Relaxed structures from a DFT study of Co on Zn's site in MgZnO2 (Pmc21)

They can include metastable forms and reference structures, such as a clean host or a free molecule. Learned potentials proposed many of the starting structures, and made any amorphous part.

A periodic cell (CoMg16O32Zn15, net moment 3 μB), relaxed in HSE06:
64
Lattice="-6.5291 5.614 5.1527 -6.5291 5.614 -5.1527 -6.5291 -5.614 5.1527" pbc="T T T"
Mg -6.53 4.655 -2.58
O -8.162 3.753 -1.989
O -4.899 3.752 -1.986
O -9.796 6.53 -1.976
Mg -13.057 0.959 0
Mg -9.798 0.959 0
Mg -6.53 0.96 -0.001
Mg -3.266 0.959 -0.002
Zn -11.427 3.745 -0.001
Zn -8.165 3.744 0
Zn -4.898 3.744 0.003
Mg -9.796 6.574 -0.002
Zn -11.427 9.358 0.002
O -11.427 1.865 0.589
O -8.164 1.861 0.588
O -4.898 1.862 0.59
O -13.06 4.7 0.599
O -9.796 4.701 0.601
O -6.533 4.697 0.6
O -11.427 7.476 0.592
O -13.062 10.312 0.598
Mg -9.796 -0.959 2.574
Mg -6.531 -0.957 2.574
Mg -3.265 -0.957 2.576
Zn -14.694 1.87 2.577
Co -11.428 1.866 2.583
Zn -8.161 1.87 2.577
Zn -4.899 1.87 2.579
Mg -13.059 4.66 2.573
Mg -9.796 4.66 2.575
Mg -6.53 4.655 2.574
Zn -14.695 7.484 2.578
Zn -11.428 7.484 2.58
O -8.163 -1.861 3.164
O -4.899 -1.86 3.161
O -13.068 0.913 3.178
O -9.787 0.913 3.178
O -6.53 0.916 3.177
O -14.691 3.754 3.164
O -11.428 3.758 3.165
O -8.164 3.754 3.163
O -4.899 3.752 3.167
O -16.324 6.527 3.176
O -13.062 6.532 3.177
O -9.793 6.532 3.176
Zn -8.162 -1.87 5.152
Mg -13.06 0.956 5.152
Mg -9.795 0.956 5.151
Mg -6.53 0.96 5.152
Zn -14.692 3.743 5.153
Zn -11.427 3.747 5.152
Zn -8.165 3.743 5.153
O -8.162 -3.753 5.741
O -14.692 1.861 5.742
O -11.427 1.862 5.738
O -8.164 1.861 5.742
O -9.794 -0.917 5.754
O -16.323 4.699 5.752
O -13.06 4.699 5.752
O -9.795 4.7 5.754
Mg -9.796 -0.959 7.728
Zn -14.689 1.87 7.73
Zn -11.428 1.869 7.731
O -13.06 0.913 8.33

A periodic cell (CoMg16O32Zn15, charge -1), relaxed in HSE06:
64
Lattice="-6.5291 5.614 5.1527 -6.5291 5.614 -5.1527 -6.5291 -5.614 5.1527" pbc="T T T"
Mg -6.552 4.653 -2.563
O -8.193 3.718 -1.998
O -4.922 3.702 -1.988
O -9.861 6.545 -1.982
Mg -6.535 0.929 -0.014
Mg -3.282 0.932 -0.011
Mg -9.819 0.986 0.023
Zn -4.918 3.739 0.002
Zn -11.433 3.767 0.011
Zn -8.157 3.764 -0.013
Mg -9.796 6.585 -0.015
Zn -11.448 9.359 0.005
Mg -13.054 0.976 0.103
O -8.144 1.868 0.543
O -4.913 1.85 0.569
O -11.431 1.92 0.587
O -13.096 4.711 0.572
O -9.784 4.722 0.571
O -6.527 4.7 0.629
O -11.446 7.471 0.579
O -13.067 10.297 0.614
Zn -8.232 1.909 2.541
Co -10.914 1.968 2.541
Mg -13.092 4.628 2.545
Mg -9.8 4.611 2.546
Mg -9.816 -1.017 2.57
Mg -6.557 -0.942 2.585
Mg -3.279 -0.943 2.582
Zn -14.711 1.852 2.582
Zn -4.941 1.868 2.559
Mg -16.347 4.653 2.611
Mg -6.526 4.693 2.601
Zn -11.443 7.434 2.569
Zn -14.71 7.461 2.594
O -11.462 3.805 3.132
O -8.172 -1.9 3.154
O -4.917 -1.841 3.164
O -13.246 0.827 3.206
O -6.574 0.942 3.155
O -14.723 3.749 3.172
O -4.917 3.744 3.173
O -8.136 3.781 3.186
O -16.352 6.529 3.19
O -13.08 6.503 3.168
O -9.805 6.502 3.169
O -9.677 0.762 3.287
Zn -8.192 -1.873 5.14
Mg -13.067 0.958 5.103
Mg -6.561 0.965 5.126
Zn -11.448 3.723 5.099
Mg -9.812 0.923 5.219
Zn -14.698 3.742 5.156
Zn -8.178 3.748 5.164
O -8.203 -3.746 5.731
O -9.818 -0.952 5.799
O -14.699 1.87 5.761
O -11.444 1.862 5.766
O -8.179 1.865 5.758
O -16.339 4.699 5.75
O -13.069 4.682 5.763
O -9.819 4.68 5.757
Zn -14.688 1.828 7.746
Zn -11.455 1.887 7.754
O -13.058 0.929 8.402

A periodic cell (CoMg16O32Zn15, charge -1, net moment 2 μB), relaxed in HSE06:
64
Lattice="-6.5291 5.614 5.1527 -6.5291 5.614 -5.1527 -6.5291 -5.614 5.1527" pbc="T T T"
Mg -6.544 4.651 -2.572
O -8.177 3.747 -1.985
O -4.908 3.746 -1.991
O -9.802 6.524 -1.971
Mg -9.805 0.95 0.004
Mg -6.54 0.95 0.004
Mg -3.275 0.951 0.004
Zn -11.436 3.745 0.003
Zn -8.173 3.741 0.007
Zn -4.907 3.742 -0.001
Mg -9.806 6.564 0.002
Zn -11.437 9.359 0.004
O -11.44 1.859 0.586
O -8.173 1.857 0.591
O -4.908 1.858 0.589
O -13.069 4.693 0.609
O -9.805 4.694 0.606
O -6.538 4.693 0.605
O -11.437 7.474 0.586
O -13.068 10.31 0.61
Mg -9.8 -0.965 2.583
Mg -6.539 -0.959 2.578
Mg -3.277 -0.959 2.576
Zn -14.696 1.859 2.579
Co -11.441 1.87 2.581
Zn -8.178 1.855 2.582
Zn -4.908 1.86 2.579
Mg -13.07 4.661 2.581
Mg -9.799 4.659 2.577
Mg -6.539 4.652 2.577
Zn -14.701 7.477 2.579
Zn -11.436 7.475 2.577
O -8.167 -1.872 3.165
O -4.907 -1.87 3.163
O -13.062 0.911 3.184
O -9.808 0.903 3.186
O -6.541 0.91 3.184
O -14.7 3.745 3.162
O -8.171 3.743 3.163
O -4.908 3.745 3.165
O -11.433 3.756 3.165
O -16.334 6.526 3.183
O -13.069 6.528 3.185
O -9.804 6.526 3.185
Mg -6.542 -4.665 5.153
Zn -8.171 -1.871 5.156
Mg -13.07 0.95 5.159
Mg -9.802 0.947 5.158
Mg -6.54 0.949 5.157
Zn -14.703 3.746 5.153
Zn -11.436 3.745 5.159
Zn -8.17 3.743 5.152
O -8.172 -3.756 5.742
O -14.703 1.86 5.738
O -11.434 1.858 5.736
O -8.171 1.86 5.742
O -9.805 -0.923 5.762
O -16.335 4.695 5.764
O -13.07 4.694 5.759
O -9.802 4.694 5.757
Mg -9.805 -0.96 7.734
Zn -14.701 1.859 7.728
Zn -11.437 1.859 7.733
O -13.069 0.909 8.334

A periodic cell (CoMg16O32Zn15, charge -1, net moment 4 μB), relaxed in HSE06:
64
Lattice="-6.5291 5.614 5.1527 -6.5291 5.614 -5.1527 -6.5291 -5.614 5.1527" pbc="T T T"
Mg -6.535 4.65 -2.578
O -8.166 3.751 -1.989
O -4.898 3.755 -1.988
O -9.796 6.526 -1.973
Mg -9.796 0.957 -0.002
Mg -6.532 0.958 0
Mg -3.265 0.959 -0.001
Zn -11.427 3.748 0
Zn -8.164 3.748 0.001
Zn -4.898 3.748 0.004
Mg -9.797 6.571 -0.001
Zn -11.428 9.361 -0.001
O -11.427 1.865 0.585
O -8.165 1.863 0.587
O -4.899 1.862 0.585
O -13.059 4.701 0.602
O -9.795 4.702 0.603
O -6.532 4.7 0.604
O -11.427 7.478 0.587
O -13.059 10.315 0.604
Mg -9.791 -0.964 2.575
Mg -6.528 -0.957 2.576
Mg -3.269 -0.958 2.576
Zn -14.697 1.867 2.576
Co -11.427 1.866 2.586
Zn -8.158 1.866 2.576
Zn -4.899 1.866 2.575
Mg -13.063 4.664 2.573
Mg -9.792 4.665 2.574
Mg -6.531 4.658 2.578
Zn -14.695 7.48 2.577
Zn -11.428 7.483 2.578
O -8.159 -1.864 3.163
O -4.899 -1.868 3.161
O -13.067 0.908 3.179
O -9.789 0.908 3.18
O -6.53 0.912 3.181
O -14.69 3.751 3.163
O -11.428 3.763 3.161
O -8.165 3.751 3.162
O -4.899 3.75 3.162
O -16.328 6.528 3.178
O -13.06 6.531 3.18
O -9.795 6.532 3.18
Mg -6.53 -4.657 5.154
Zn -8.163 -1.867 5.153
Mg -13.066 0.953 5.152
Mg -9.789 0.953 5.154
Mg -6.529 0.958 5.153
Zn -14.693 3.749 5.154
Zn -8.163 3.749 5.153
Zn -11.427 3.755 5.151
O -8.162 -3.751 5.739
O -14.693 1.864 5.738
O -11.428 1.862 5.721
O -8.162 1.864 5.738
O -9.794 -0.914 5.758
O -16.325 4.702 5.757
O -13.06 4.702 5.756
O -9.794 4.703 5.756
Mg -9.796 -0.957 7.731
Zn -14.689 1.865 7.729
Zn -11.428 1.865 7.718
O -13.057 0.915 8.333

A periodic cell (CoMg16O32Zn15, charge +2, net moment 5 μB), relaxed in DD-RSH-CAM with forces of up to 0.18 eV/Å left:
64
Lattice="-6.5291 5.614 5.1527 -6.5291 5.614 -5.1527 -6.5291 -5.614 5.1527" pbc="T T T"
Mg -6.507 4.612 -2.596
O -4.898 3.746 -1.982
O -8.147 3.772 -2.001
O -9.775 6.522 -1.968
Mg -9.745 0.916 -0.01
Mg -6.516 0.951 -0.007
Mg -3.281 0.951 -0.007
Zn -8.155 3.749 -0.013
Zn -4.899 3.736 0.013
Zn -11.428 3.845 -0.03
Mg -13.061 6.565 0.006
Mg -9.794 6.565 0.006
Zn -11.428 9.347 -0.013
O -8.162 1.857 0.585
O -4.898 1.857 0.598
O -13.06 4.684 0.614
O -9.795 4.684 0.613
O -6.534 4.707 0.593
O -11.427 7.468 0.58
O -13.058 10.312 0.612
O -11.428 1.848 0.783
Zn -14.783 1.928 2.539
Zn -8.072 1.928 2.538
Mg -9.819 -1.002 2.556
Mg -6.541 -0.953 2.567
Mg -3.256 -0.952 2.567
Co -11.427 1.856 2.568
Zn -4.899 1.863 2.583
Mg -13.109 4.678 2.562
Mg -9.746 4.678 2.562
Mg -6.514 4.673 2.572
Zn -14.684 7.488 2.576
Zn -11.428 7.473 2.568
O -12.893 1.015 3.126
O -9.962 1.015 3.126
O -11.427 3.562 3.089
O -4.898 -1.863 3.168
O -8.18 -1.842 3.152
O -6.552 0.907 3.185
O -4.898 3.75 3.156
O -14.702 3.76 3.163
O -8.154 3.76 3.163
O -16.33 6.546 3.195
O -13.056 6.515 3.177
O -9.8 6.516 3.177
Mg -6.581 -4.698 5.142
Zn -8.17 -1.865 5.139
Mg -13.052 0.955 5.218
Mg -9.803 0.955 5.219
Zn -14.698 3.74 5.158
Zn -8.157 3.74 5.158
Zn -11.428 3.746 5.252
O -8.164 -3.757 5.738
O -9.791 -0.907 5.745
O -14.684 1.852 5.729
O -11.428 1.864 5.735
O -8.171 1.852 5.728
O -13.052 4.689 5.738
O -9.803 4.688 5.738
O -16.326 4.698 5.764
Mg -9.812 -0.94 7.724
Zn -14.7 1.874 7.729
Zn -11.427 1.868 7.732
O -13.053 0.933 8.347

A periodic cell (CoMg16O32Zn15, charge +1, net moment 4 μB), relaxed in DD-RSH-CAM:
64
Lattice="-6.5291 5.614 5.1527 -6.5291 5.614 -5.1527 -6.5291 -5.614 5.1527" pbc="T T T"
Mg -6.524 4.654 -2.582
O -8.155 3.77 -1.996
O -4.9 3.766 -1.989
O -9.783 6.526 -1.968
Mg -9.778 0.935 -0.009
Mg -6.525 0.951 -0.002
Mg -3.27 0.951 -0.001
Zn -8.163 3.746 -0.004
Zn -4.899 3.744 0.007
Zn -11.427 3.763 -0.004
Mg -13.057 6.56 0.006
Mg -9.798 6.56 0.007
Zn -11.428 9.354 -0.006
O -8.165 1.856 0.582
O -4.898 1.859 0.59
O -13.055 4.684 0.61
O -9.801 4.684 0.613
O -6.536 4.704 0.597
O -11.428 7.471 0.583
O -13.058 10.315 0.612
O -11.421 1.839 0.71
Mg -9.802 -0.969 2.566
Mg -6.531 -0.954 2.572
Mg -3.266 -0.953 2.573
Zn -14.733 1.896 2.558
Co -11.424 1.851 2.597
Zn -8.121 1.897 2.557
Zn -4.899 1.867 2.581
Mg -13.076 4.67 2.572
Mg -9.787 4.667 2.576
Mg -6.527 4.67 2.574
Zn -14.686 7.488 2.576
Zn -11.428 7.487 2.573
O -12.979 0.993 3.144
O -9.875 0.983 3.132
O -11.436 3.645 3.138
O -4.898 -1.87 3.17
O -8.17 -1.847 3.156
O -6.543 0.911 3.184
O -14.694 3.76 3.16
O -8.165 3.76 3.16
O -4.899 3.756 3.156
O -16.329 6.542 3.183
O -13.055 6.526 3.181
O -9.802 6.523 3.181
Mg -6.541 -4.676 5.148
Zn -8.164 -1.869 5.148
Mg -13.064 0.951 5.177
Mg -9.791 0.951 5.169
Zn -14.698 3.743 5.155
Zn -8.157 3.745 5.155
Zn -11.428 3.75 5.19
O -8.158 -3.759 5.735
O -9.791 -0.909 5.746
O -14.69 1.854 5.733
O -11.426 1.855 5.713
O -8.166 1.854 5.73
O -13.056 4.691 5.749
O -9.8 4.692 5.749
O -16.326 4.699 5.762
Mg -9.801 -0.944 7.724
Zn -14.698 1.87 7.731
Zn -11.427 1.866 7.714
O -13.053 0.928 8.339

A periodic cell (CoMg16O32Zn15, net moment 3 μB), relaxed in DD-RSH-CAM:
64
Lattice="-6.5291 5.614 5.1527 -6.5291 5.614 -5.1527 -6.5291 -5.614 5.1527" pbc="T T T"
Mg -6.533 4.662 -2.578
O -8.164 3.756 -1.994
O -4.899 3.758 -1.992
O -9.798 6.531 -1.969
Mg -9.798 0.95 -0.005
Mg -6.53 0.952 0.001
Mg -3.266 0.952 0
Zn -11.427 3.748 -0.007
Zn -8.167 3.744 -0.001
Zn -4.898 3.746 0.002
Mg -9.797 6.565 0
Zn -11.427 9.36 0.002
O -11.427 1.861 0.572
O -8.165 1.856 0.583
O -4.898 1.858 0.585
O -13.059 4.698 0.606
O -9.796 4.699 0.607
O -6.534 4.692 0.606
O -11.427 7.472 0.587
O -13.062 10.311 0.604
Mg -9.793 -0.953 2.576
Mg -6.531 -0.949 2.576
Mg -3.265 -0.948 2.577
Zn -14.698 1.868 2.576
Co -11.428 1.866 2.581
Zn -8.157 1.868 2.576
Zn -4.899 1.87 2.578
Mg -13.06 4.674 2.576
Mg -9.795 4.674 2.577
Mg -6.53 4.661 2.575
Zn -14.695 7.484 2.576
Zn -11.428 7.484 2.58
O -8.162 -1.858 3.159
O -4.898 -1.857 3.152
O -13.077 0.909 3.189
O -9.778 0.909 3.188
O -6.528 0.916 3.184
O -14.689 3.758 3.158
O -11.428 3.775 3.163
O -8.165 3.758 3.158
O -4.898 3.756 3.162
O -16.324 6.528 3.177
O -13.063 6.538 3.184
O -9.792 6.538 3.183
Mg -6.528 -4.664 5.148
Zn -8.16 -1.87 5.152
Mg -13.064 0.944 5.156
Mg -9.791 0.945 5.155
Mg -6.529 0.951 5.153
Zn -14.692 3.744 5.152
Zn -8.164 3.745 5.151
Zn -11.427 3.751 5.153
O -8.161 -3.758 5.735
O -14.693 1.857 5.736
O -11.427 1.857 5.727
O -8.162 1.857 5.736
O -9.793 -0.921 5.76
O -16.323 4.697 5.758
O -13.062 4.699 5.759
O -9.794 4.699 5.76
Mg -9.796 -0.953 7.729
Zn -14.688 1.87 7.729
Zn -11.428 1.867 7.726
O -13.06 0.913 8.33

A periodic cell (CoMg16O32Zn15, charge -1), relaxed in DD-RSH-CAM:
64
Lattice="-6.5291 5.614 5.1527 -6.5291 5.614 -5.1527 -6.5291 -5.614 5.1527" pbc="T T T"
Mg -6.561 4.646 -2.561
Mg -9.803 4.677 -2.563
O -8.2 3.709 -1.993
O -4.917 3.718 -1.99
O -9.865 6.545 -1.975
Mg -6.532 0.926 -0.014
Mg -3.277 0.926 -0.006
Mg -9.79 0.951 -0.014
Zn -8.159 3.749 -0.005
Zn -4.919 3.735 -0.001
Zn -11.42 3.754 -0.007
Mg -9.797 6.581 -0.016
Zn -11.442 9.356 0.012
Mg -13.061 0.951 0.065
O -11.417 1.868 0.495
O -8.144 1.848 0.554
O -4.91 1.842 0.57
O -13.073 4.694 0.596
O -9.787 4.723 0.575
O -6.53 4.682 0.641
O -11.445 7.463 0.583
O -13.069 10.291 0.617
Co -10.976 2.101 2.442
Mg -9.816 -0.973 2.583
Mg -6.557 -0.935 2.582
Zn -14.707 1.848 2.588
Zn -8.226 1.895 2.555
Zn -4.94 1.87 2.567
Mg -13.079 4.644 2.572
Mg -9.795 4.636 2.553
Mg -6.532 4.68 2.602
Zn -11.436 7.447 2.576
Zn -14.711 7.458 2.58
O -8.172 -1.874 3.167
O -4.918 -1.84 3.151
O -9.725 0.832 3.243
O -6.563 0.933 3.171
O -14.717 3.755 3.168
O -8.146 3.776 3.184
O -4.911 3.754 3.173
O -11.446 3.859 3.204
O -16.342 6.509 3.172
O -13.079 6.517 3.171
O -9.796 6.516 3.178
O -13.299 0.782 3.252
Mg -13.08 0.941 5.126
Mg -6.554 0.949 5.137
Zn -8.179 -1.878 5.154
Mg -9.818 0.926 5.175
Zn -14.701 3.739 5.16
Zn -11.443 3.725 5.16
Zn -8.175 3.736 5.166
O -8.193 -3.759 5.732
O -8.18 1.845 5.747
O -9.815 -0.945 5.776
O -11.446 1.843 5.77
O -14.708 1.869 5.767
O -16.337 4.694 5.762
O -13.076 4.688 5.772
O -9.802 4.684 5.777
Mg -9.812 -0.966 7.736
Zn -14.692 1.852 7.75
Zn -11.45 1.873 7.761
O -13.067 0.918 8.378

A periodic cell (CoMg16O32Zn15, charge -1, net moment 2 μB), relaxed in DD-RSH-CAM with forces of up to 0.14 eV/Å left:
64
Lattice="-6.5291 5.614 5.1527 -6.5291 5.614 -5.1527 -6.5291 -5.614 5.1527" pbc="T T T"
Mg -6.538 4.657 -2.575
O -8.169 3.754 -1.992
O -4.898 3.763 -1.992
O -9.798 6.527 -1.967
Mg -9.794 0.945 -0.007
Mg -6.532 0.95 0.002
Mg -3.265 0.951 0.002
Zn -8.165 3.747 0.002
Zn -4.899 3.748 0.004
Zn -11.427 3.751 -0.005
Mg -13.057 6.562 0.001
Mg -9.798 6.562 0.001
Zn -11.428 9.362 0
O -11.427 1.858 0.56
O -8.166 1.857 0.582
O -4.899 1.858 0.581
O -13.059 4.699 0.61
O -9.796 4.699 0.61
O -6.533 4.694 0.611
O -11.427 7.473 0.583
O -13.059 10.313 0.611
Mg -9.788 -0.956 2.578
Mg -6.528 -0.949 2.578
Mg -3.27 -0.949 2.577
Zn -14.701 1.866 2.577
Co -11.428 1.87 2.574
Zn -8.154 1.866 2.577
Zn -4.898 1.866 2.575
Mg -13.065 4.678 2.576
Mg -9.791 4.679 2.577
Mg -6.53 4.664 2.579
Zn -14.695 7.48 2.576
Zn -11.428 7.487 2.578
O -8.157 -1.86 3.16
O -4.899 -1.866 3.153
O -13.075 0.906 3.189
O -9.781 0.907 3.189
O -6.527 0.914 3.186
O -14.69 3.756 3.159
O -11.427 3.781 3.162
O -8.166 3.756 3.158
O -4.898 3.755 3.159
O -16.328 6.53 3.178
O -13.06 6.538 3.187
O -9.796 6.539 3.187
Mg -6.532 -4.669 5.148
Zn -8.161 -1.867 5.154
Mg -13.07 0.941 5.156
Mg -9.785 0.941 5.157
Zn -14.693 3.749 5.154
Zn -8.162 3.749 5.153
Zn -11.427 3.759 5.154
O -8.16 -3.757 5.735
O -14.696 1.859 5.734
O -11.428 1.856 5.707
O -8.159 1.86 5.734
O -9.793 -0.92 5.763
O -16.325 4.699 5.763
O -13.062 4.701 5.762
O -9.793 4.701 5.762
Mg -9.795 -0.95 7.731
Zn -14.689 1.866 7.729
Zn -11.428 1.863 7.709
O -13.056 0.917 8.332
